DFT results

According to GGA-PBE, corundum-type V2O3 (remark: doubtful) has a density of states within about 0.2 eV of the Fermi level of 0.318 states/eV per atom, a spin polarisation near the Fermi level of 41.36 % and a largest spin moment on one atom of 1.063 μB. In the lab, it shows an ordered moment of 1.2 μB (for V).
According to GGA-PBE, ordered W0.5Mo0.5 (Ama2, No. 40) has a density of states within about 0.2 eV of the Fermi level of 0.489 states/eV per atom.